Calculated properties

AlNbO₄ (F4̄3m) | HSE06+BSE | binding energy of the lowest Q = 0 exciton 2.875 eV | energy of the first bright exciton 4.183 eV | index of refraction n at a wavelength of 589 nm accounting for electron-hole attraction 1.613